DFT results

compound, space group, method, average DOS within approximately ±0.2 eV of the Fermi level [states/eV per atom]
Zr3P2S3, "P-62m, No. 189", PBEsol, 0.206
TiNbS4, "P3m1, No. 156", PBEsol, 0.408